Formula, Symmetry, System, observed, Functional, Remark, Result
AlGa₂P₂As(112̄0) surface, P3m1, 5.9 Å slab, -, PBE0@PBE, -, calculated band gap 1.65 eV
Ba₂ZrTiO₆ (barium zirconium titanium oxide), Pmm2, -, -, DFT (PBE), -, lattice constant a 4.148 Å; lattice constant b 8.197 Å; lattice constant c 4.229 Å; density 5.888 g/cm³; mean distance to the nearest neighbour 2.158 Å; mean distance from Ba to its 12 nearest neighbours 2.942 Å
MgZn3O4, Amm2, "(010) surface, 11.7 Å film", -, DFT (PBEsol), -, mean distance to the nearest neighbour 1.909 Å; distance between the film's outermost nuclei 10.75 Å; shortest distance between two atoms 1.849 Å
Ga₃Al₂Sb₅ (gallium aluminum antimonide), R3m, "(112̄0) face, 8.8 Å slab", -, DFT (PBE), -, ionization energy 4.66 eV
MnNbO₄ (manganese niobium oxide), I4̄m2, -, -, PET-OMat-S (machine-learned potential), doubtful: it relaxed to a cell whose proportions differ from the given one's by over 8%, elastic constant C44 28.32 GPa; Poisson's ratio (Hill average) 0.363; longitudinal speed of sound in a polycrystal 6.899 km/s; transverse speed of sound in a polycrystal 3.203 km/s; elastic Debye temperature 457.0 K
In₃PAsSb(1 0 0) surface, Imm2, 6.6 Å slab, -, DFT (PBE), -, mean distance to the nearest neighbour 2.666 Å; distance between the film's outermost nuclei 5.248 Å; shortest distance between two atoms 2.588 Å
YMnSi (yttrium manganese silicide), P4/nmm, -, -, DFT (PBEsol), -, density of states within about 0.2 eV of the Fermi level 0.801 states/eV per atom; spin polarisation near the Fermi level -37.54 %; largest spin moment on one atom 1.900 μB
FePtAs (iron platinum arsenide), P6̄2m, -, -, DFT (r2SCAN), doubtful: it includes the strain energy of another functional's geometry, formation energy 0.02 eV/atom
SiC, R3̄m, -, "SiC (cubic, F-43m): smallest direct gap 6.0 eV (300 K)", DFT (PBEsol), -, calculated smallest direct gap 1.703 eV
1H-AlCaSi(112̄0) surface, P6̄m2, 4.2 Å slab, -, DFT (PBE), -, density of states within about 0.2 eV of the Fermi level 1.045 states/eV per atom
wolframite InTaO4, P2/c, "neutral Ta vacancy, 24-atom cell", -, rSCAN, -, net spin moment of the cell 5 μB; largest spin moment on one atom 0.586 μB
fcc Ti(0 0 1) surface, -, 10.3 Å slab, -, DFT (PBE), -, density of states within about 0.2 eV of the Fermi level 1.985 states/eV per atom